Hf3IrAl3Si2 (P-62m)
functional: r2SCAN+D3(BJ)
computed E_g: 0.00 eV

Mg2Zn3SSe4 (R3m), Cd_Mg defect (site 2 of 2), substitution level 1/8
functional: SevenNet-l3i5 (machine-learned potential)
substitution energy: 1.33 eV

(1 1 0)-oriented Rh2Pt3 surface (I4/mmm), film thickness 5.8 Å
functional: DFT (r2SCAN)
DOS near E_F (about ±0.2 eV): 1.752 states/eV per atom

Ba2PdSe (R-3m)
functional: DFT (PBEsol)
lattice constant a: 4.555 Å
unit cell dimension c: 22.66 Å

ordered Mg0.5Zn0.5S (P-4m2), V_S (q = 0) defect, biaxial ε_∥ = +1.5% on (001), 32 atoms/cell
functional: hybrid DFT (HSE06)
computed widest gap in the density of states around E_F: 2.812 eV
computed electronic gap between occupied and empty levels: 2.812 eV

(11-20)-oriented Sr2FeAuO6 surface (R-3), film thickness 5.6 Å
functional: DFT (PBEsol)
remark: not the ground state
surface energy γ: 0.48 J m⁻²

Zr2O (P-31m), neutral O vacancy (site 1 of 2), 27-atom cell, Zr-rich
functional: PET-OMAD-S (machine-learned potential)
defect formation energy: 0.16 eV

Cd4SSe2Te (I-42m), Br substituting for Se, 1 in 8
functional: DFT (PBEsol)
computed widest gap in the density of states around E_F: 0.554 eV
computed electronic gap between occupied and empty levels: 0.000 eV